First-principles data

rev-vdW-DF2 gives S substituting for one Ti atom 4.2 Å below the (100) surface of TiN a height of S above the clean surface's top atoms of -3.60 Å, a displacement of S from the lattice site of 0.65 Å, a distance from S to the nearest N of 2.15 Å, a distance from S to the nearest Ti of 2.40 Å, a Bader charge of S of -0.42 e and a largest displacement of a host atom of 0.69 Å.
rev-vdW-DF2 gives S substituting for one Si atom at a depth of 1.6 Å in Ni/Si-terminated NiSi(010) (shortest axis b, longest axis c) (remark: metastable, as the impurity lies lower away from the site) a height of S above the clean surface's top atoms of -1.57 Å, a displacement of S from the lattice site of 0.08 Å, a distance from S to the nearest Ni of 2.18 Å, a Bader charge of S of -0.54 e and a largest displacement of a host atom of 0.13 Å.
rev-vdW-DF2 predicts that atomic S on the Si-terminated MnP-type RhSi(011) surface (axes b < a < c, 1.3 S atoms/nm², most stable site) has a height of S above the clean surface's top atoms of 1.29 Å, a distance from S to the nearest Si of 2.16 Å, a distance from S to the nearest Rh of 2.43 Å and a Bader charge of S of -0.75 e.
rev-vdW-DF2 gives subsurface S interstitial at the Sc-terminated ScSi(010) surface (c < a < b axes, S loading 1.7 atoms/nm², preferred subsurface site, depth 0–2.15 Å) (remark: run without spin, though it may be magnetic; metastable, as a structure with a displaced host atom lies over 1 eV lower) a height of S above the clean surface's top atoms of -2.48 Å, a distance from S to the nearest Si of 2.13 Å, a distance from S to the nearest Sc of 2.37 Å and a Bader charge of S of -1.51 e.